DFT results

| crystal | space group | method | result |
|---|---|---|---|
| monoclinic Nb5SrSe8 | C2/m | DFT-HSE06 | sizes of the largest moments within atomic spheres (Nb) 0.21 μB |
| orthorhombic CuNaRbF6 | Ima2 | DFT-HSE06 | sizes of the largest moments within atomic spheres (Cu) 0.93 μB; sizes of the largest moments within atomic spheres (F) 0.30 μB |
| cubic Ni4MgCu3O12 | Im-3 | DFT-HSE06 | sizes of the largest moments within atomic spheres (Ni) 0.97 μB; sizes of the largest moments within atomic spheres (O) 0.10 μB |
| LiUIBr4 | C2/m | DFT-HSE06 | sizes of the largest moments within atomic spheres (U) 1.94 μB |
| triclinic Au2MnF8 | P-1 | DFT-HSE06 | sizes of the largest moments within atomic spheres (Mn) 3.19 μB; sizes of the largest moments within atomic spheres (Au) 0.29 μB |
| triclinic V3MoP6O24 | P1 | DFT-HSE06 | sizes of the largest moments within atomic spheres (Mo) 1.05 μB; sizes of the largest moments within atomic spheres (V) 0.81 μB |
| monoclinic C14H8CuN4S2 | C2/c | DFT-HSE06 | sizes of the largest moments within atomic spheres (Cu) 0.75 μB |
| triclinic MgAgBr4 | P-1 | DFT-HSE06 | sizes of the largest moments within atomic spheres (Ag) 0.31 μB; sizes of the largest moments within atomic spheres (Br) 0.13 μB |
| monoclinic AgTeO4 | C2/c | DFT-HSE06 | sizes of the largest moments within atomic spheres (Ag) 0.49 μB |
| monoclinic VKRb2Cl6 | C2/m | DFT-HSE06 | sizes of the largest moments within atomic spheres (V) 1.75 μB |
| monoclinic Mn2K3O8 | C2/m | DFT-HSE06 | sizes of the largest moments within atomic spheres (Mn) 0.51 μB |
| rhombohedral SnTi4S8 | R-3m | DFT-HSE06 | sizes of the largest moments within atomic spheres (Ti) 0.45 μB |